Mg4Pd6SnPb [C2/m] | r2SCAN meta-GGA | density of states within about 0.4 eV of the Fermi energy 0.346 states/eV per atom
V5Re6Si [Cmmm], cell parameters taken from V5Mn6Si | BEEF-vdW | density of states within about 0.4 eV of the Fermi energy 0.484 states/eV per atom
Cd6Se5Te [P-3m1] | r2SCAN meta-GGA | density of states within about 0.4 eV of the Fermi energy 0.141 states/eV per atom
B7N3As2Sb2 [R3m] | revTPSS | density of states within about 0.4 eV of the Fermi energy 0.116 states/eV per atom
Ir4PtNi [Pm] | r2SCAN+rVV10 | density of states within about 0.4 eV of the Fermi energy 1.245 states/eV per atom | near-E_F spin polarization -11.71 % | highest spin moment of any atom 0.943 μB
SrAl6Zn4 [P-6m2] | DFT (PBEsol) (remark: doubtful) | density of states within about 0.4 eV of the Fermi energy 0.369 states/eV per atom
TaNb2Ni2Al7 [Cm], (100) biaxial strain, ε_∥ = +2%, ε_⊥ = 0 | optB88-vdW | density of states within about 0.4 eV of the Fermi energy 0.642 states/eV per atom
FeCoPd4Ni10 [C2/m], +1% uniaxial strain along [010] | HSE03 | density of states within about 0.4 eV of the Fermi energy 0.381 states/eV per atom | near-E_F spin polarization -42.27 % | highest spin moment of any atom 3.402 μB